formula; space group; experiment; theory; result
Ca2SnO4 (calcium orthostannate); Pbam; band gap = 5.05 eV; hybrid DFT (HSE06); "calculated direct band gap 4.57 eV; calculated band-gap energy (incl. SOC) 4.50 eV; calculated min. direct gap (incl. SOC) 4.57 eV"
Cs4OF2; Pbam; -; hybrid DFT (HSE06); "calculated direct band gap 3.36 eV; calculated band-gap energy (incl. SOC) 3.24 eV"
Rb4CrS4; P42/nmc; -; hybrid DFT (HSE06); calculated direct band gap 2.45 eV
Cs2SiCl5F; I4mm; -; hybrid DFT (HSE06); "calculated direct band gap 5.07 eV; calculated band-gap energy (incl. SOC) 5.07 eV"